When the (010) surface of InAl3As3Sb (Cm) (6.3 Å film) is calculated with mBEEF, the CBM depth below vacuum is 4.9 eV.

When the (010) surface of Sc3SiTe2 (C2/m) (18.0 Å film) is calculated with HSE12 (remark: doubtful: it includes the strain energy of another functional's geometry), the surface energy per unit area is 1.5 J/m2.

When Ir₄ScTi₂V₂Y (C222) is calculated with GGA-PBEsol (remark: doubtful: it relaxed to a cell whose proportions differ from the given one's by over 8%), the computed E_g is 0.0 eV.

We ran r²SCAN on a neutral hafnium vacancy in CHf₂N₃Zr₂ (R3̄m) (32-atom supercell) and found that its density of states N(E) averaged over approximately E_F ± 0.4 eV is 0.224 states/eV per atom.

When a neutral manganese vacancy in As₂BaMn₂O (P4/mmm) (24-site supercell, all Δμ = 0 relative to the elemental phases) is calculated with GGA-PBEsol, the E_f is 0.5 eV.

We ran EV93 on iron on the vanadium site in HfO₆V₂ (C2/m) (on 1 of 6 sublattice sites) (remark: doubtful) and found that its computed maximum gap around the Fermi energy is 0.285 eV.

We ran r²SCAN on CuIrGeS4 (Imma) and found that its a-axis lattice constant is 6.987 angstrom, its unit cell dimension b is 7.112 angstrom and its unit-cell parameter c is 9.808 angstrom.

We ran GGA-PBEsol on K₃O₈V (I4̄2m) and found that its computed maximum gap around the Fermi energy is 1.803 eV and its computed HOMO-LUMO gap is 1.088 eV.

When the (110) surface of Hf3ZrC4 (P4/mmm) (9.2 Å film) is calculated with HSE, the E_vac − E_F is 4.1 eV.

When GeN₈Si₄Sn (Pm) is calculated with GGA-PBEsol, the conduction-band effective mass is 0.44 m₀.

We ran GGA-PBEsol on a (110) slab of AgCa₂ (Pnma) (slab thickness = 3.5 Å) (remark: doubtful) and found that its density of states N(E) averaged over approximately E_F ± 0.2 eV is 0.794 states/eV per atom.

When a neutral Tl interstitial in YTlGeBr6 (P312) (27-atom cell, from the pure elements) is calculated with r²SCAN, the E_f is 1.5 eV.